DFT results

DFT-r2SCAN gives CsSnI₂Br [Imma, no. 74] (ordered variant in C2/m) a volume of 45.3 Å³/atom. MACE-MPA-0 (machine-learned potential) predicts that TiNiSi4 [R-3m] (+0.5% uniaxial strain along [11-20]) has a volume of 14.8 Å³/atom.